terbium aluminum germanide (TbAl2Ge2) (space group P-3m1, no. 164), (0001) surface plane by r2SCAN meta-GGA → surface energy γ 0.8 J m-2
lithium ruthenium aluminum hydride (LiRuAlH6) (space group R3, no. 146), (0001) surface plane by r2SCAN meta-GGA → surface energy γ 0.1 J m-2
intermetallic Cs2BaIr (space group Cmcm, no. 63), (0 1 0) surface plane by r2SCAN+rVV10 → surface energy γ 0.2 J m-2
sodium magnesium bromide (NaMgBr3) (space group Pnma, no. 62), (1 2 1) surface plane by r2SCAN meta-GGA → surface energy γ 0.2 J m-2
Ag2HgSiTe2Se2 (space group C2, no. 5), (0 0 1) surface plane by r2SCAN+rVV10 → surface energy γ 0.4 J m-2
CaAuSi3 (space group I4mm), (111) surface by r2SCAN meta-GGA → surface energy γ 0.8 J m-2
silicon carbide (SiC) (space group Pnnm, no. 58), (0 1 0) surface plane by r2SCAN meta-GGA → surface energy γ 2.3 J m-2 [lab value: SiC (phase not stated): mean surface energy = 2.8 J/m² (ceramic)]
copper tantalum oxide (Cu2Ta4O11) (space group R-3c, no. 167), (10-11) surface plane by r2SCAN+U (remark: perhaps lowered by a distortion) → surface energy γ 0.9 J m-2
Pb8Ti8O23 (space group Pm), (010) surface by r2SCAN+U → surface energy γ 0.8 J m-2
Zr3TiSn4O12 (space group R3m), (13-41) surface by r2SCAN meta-GGA → surface energy γ 0.9 J m-2
barium iridium oxide (Ba3Ir2O9) (space group P6_3/mmc, no. 194), (10-10) surface plane by r2SCAN meta-GGA → surface energy γ 0.4 J m-2
pyrite-type palladium(II) fluoride, (1 1 0) surface plane by r2SCAN meta-GGA → surface energy γ 0.8 J m-2
Cs2RbAsTe3 (space group C2/c, no. 15), (3 1 -1) surface plane by r2SCAN+rVV10 → surface energy γ 0.2 J m-2
lanthanum lead germanide (La5Pb2Ge2) (space group Cmce, no. 64), (0 1 0) surface plane by r2SCAN meta-GGA → surface energy γ 0.8 J m-2
intermetallic Ca2MgPd3 (space group R-3m, no. 166), (21-31) surface plane by r2SCAN meta-GGA → surface energy γ 1.0 J m-2
PdPt2Te3 (space group P63/mmc), (10-13) surface by r2SCAN+rVV10 → surface energy γ 0.6 J m-2
tin oxide (Sn13O24) (space group P4_2/m, no. 84), (1 0 0) surface plane by r2SCAN meta-GGA → surface energy γ 0.9 J m-2
intermetallic CoPt (space group Pmma, no. 51), (1 1 1) surface plane by r2SCAN meta-GGA → surface energy γ 2.0 J m-2
indium hafnium oxide (In2HfO5) (space group Pnma, no. 62), (1 0 1) surface plane by r2SCAN meta-GGA → surface energy γ 1.0 J m-2
iridium tin antimonide (Ir2SnSb) (space group Pmc2_1, no. 26), (0 1 0) surface plane by r2SCAN meta-GGA → surface energy γ 1.3 J m-2
intermetallic Li2MgGa (space group P4/nmm, no. 129), (1 1 1) surface plane by r2SCAN meta-GGA → surface energy γ 0.9 J m-2
CaNb2O6 (space group C2/m), (10-1) surface by r2SCAN+U → surface energy γ 0.7 J m-2
radium zirconium sulfide (RaZrS3) (space group Pnma, no. 62), (1 2 0) surface plane by r2SCAN+rVV10 → surface energy γ 0.8 J m-2
Mg5ZnSn6Sb12 (space group I-4), (107) surface by r2SCAN meta-GGA → surface energy γ 0.5 J m-2